Calculated properties

Within DFT (PBEsol), L12 YPd<sub>3</sub>(111) surface (t<sub>film</sub> = 7.0 Å) is found to have an electronic density of states near the Fermi level (within about 0.2 eV) of 0.510 states/eV per atom.

cubic Au5 Y1 (space group No. 216) was studied in DFT (LDA) (remark: doubtful: it includes the strain energy of another functional's geometry), where its enthalpy of formation equals -0.44 eV/atom.

Within DFT (PBEsol), tetragonal Ga6 Sr1 (space group No. 123) is found to have a length of lattice vector a of 4.281 angstrom and a lattice parameter c of 7.782 angstrom.

Within r2SCAN+D3(BJ)-ATM, orthorhombic As2 Cd1 Sr2(100) surface (space group No. 36) (t<sub>film</sub> = 8.8 Å) is found to have a surface energy per unit area of 1.04 J/m^2.

tetragonal Li1 Sc1 Se2 (space group No. 113) was studied in hybrid DFT (HSE06), where its calculated E<sub>g</sub> equals 1.93 eV.

Within DFT (PBEsol), orthorhombic ordered AgGe<sub>0.5</sub>Si<sub>0.5</sub>S<sub>2</sub>(110) surface (space group No. 31) (t<sub>film</sub> = 10.3 Å) is found to have an ionization potential of 5.52 eV.

rhombohedral Bi1 Cs1 I6 In1 Rb1 (space group No. 146) was studied in DFT (r2SCAN), where its hole effective mass m<sub>h</sub>* harmonically averaged over directions equals 0.120 m₀.

A sulfur atom occupying a phosphorus lattice site in hexagonal CrP (chromium phosphide) (space group No. 187) (12.5% S substitution) was studied in DFT (r2SCAN), where its electronic density of states near the Fermi level (within about 0.4 eV) equals 0.519 states/eV per atom.

tetragonal Ge2 Ir1 Ti2(100) surface (space group No. 128) (t<sub>film</sub> = 12.8 Å) was studied in PET-MAD-S 1.6 (machine-learned potential), where its surface energy per unit area equals 1.67 J/m^2.

hexagonal Co3 Ta1(10-10) surface (space group No. 194) (t<sub>film</sub> = 8.8 Å) was studied in DFT (r2SCAN), where its electronic density of states near the Fermi level (within about 0.2 eV) equals 0.770 states/eV per atom, its spin polarisation in the vicinity of the Fermi level equals -54.08 % and its largest local spin magnetic moment μ<sub>spin</sub> equals 1.753 Bohr magnetons.

Within HISS+SOC, a (001) slab of orthorhombic PBr<sub>5</sub> (phosphorus pentabromide) (space group No. 57) (t<sub>film</sub> = 8.4 Å) is found to have a calculated lowest direct bandgap of 2.886 eV.

tetragonal Ba9 Ga4 (space group No. 87) was studied in DFT (r2SCAN), where its cell volume per atom equals 41.4 A^3/atom.

Within PET-OMat-S (machine-learned potential), tetragonal Cu1 Mo1 Pt2 (space group No. 123) is found to have a cell volume per atom of 14.6 A^3/atom.

A 2D sheet of monoclinic ordered Hf<sub>0.75</sub>Ti<sub>0.25</sub>S<sub>1.25</sub>Se<sub>0.75</sub> (space group No. 8) (2L) was studied in HSE06+D3(BJ), where its calculated lowest direct bandgap equals 1.183 eV and its hole effective mass m<sub>h</sub>* harmonically averaged over directions equals 0.334 m₀.

monoclinic Br2 Cl4 K1 V2 (space group No. 5) was studied in DFT (r2SCAN), where its total magnetic moment per atom equals 0.56 Bohr magnetons per atom.

hexagonal Mo1 S1 Te1 (space group No. 187) was studied in sX-LDA, where its calculated HOMO-LUMO gap equals 0.000 eV.

Within DFT (LDA), a magnesium atom occupying a zinc lattice site (site 2 of 2) in rhombohedral Al1 Y4 Zn3 (space group No. 166) (8.33% Mg substitution) is found to have an electronic density of states near the Fermi level (within about 0.4 eV) of 0.832 states/eV per atom.

Within hybrid DFT (HSE06), a neutral missing nitrogen atom (next to 6 Cr) in rhombohedral Cr2 Hf2 N5 Zr1 (space group No. 166) (calculated in a cell of 40 atoms) is found to have a M<sub>tot</sub> per cell of 19.44 Bohr magnetons and a largest local spin magnetic moment μ<sub>spin</sub> of 2.493 Bohr magnetons.

rhombohedral ordered Rb<sub>0.5</sub>Na<sub>0.5</sub>HgBr<sub>3</sub>(11-20) surface (space group No. 148) (t<sub>film</sub> = 3.6 Å) was studied in PBEsol+D3 (remark: doubtful: it includes the strain energy of another functional's geometry), where its surface energy per unit area equals 0.25 J/m^2.

Within PET-MAD-S 1.6 (machine-learned potential), the (100) surface of BaCaGe (space group Pnma) (12.7 Å film) is found to have a surface energy per unit area of 0.86 J/m^2.

Within OFR2, monoclinic ordered Ti<sub>5</sub>Al<sub>0.5</sub>Ga<sub>0.5</sub> (space group No. 12) (remark: doubtful: it includes the strain energy of another functional's geometry) is found to have a ΔH<sub>mix</sub> relative to Ti<sub>5</sub>Al (Cmmm) and Ti<sub>5</sub>Ga (Cmmm) of 0.885 meV/atom.

Within hybrid DFT (HSE06), orthorhombic Cd3 Se2 Te1(010) surface (space group No. 44) (t<sub>film</sub> = 6.6 Å) is found to have a calculated lowest direct bandgap of 2.016 eV.

Within WC, Zn2TiSnO6 (space group R3) is found to have a cell volume per atom of 10.9 A^3/atom.

monoclinic Lu2 O5 Ti1 (space group No. 15) was studied in DFT (r2SCAN), where its length of lattice vector a equals 11.42 angstrom, its length of lattice vector b equals 5.196 angstrom and its lattice parameter c equals 7.389 angstrom.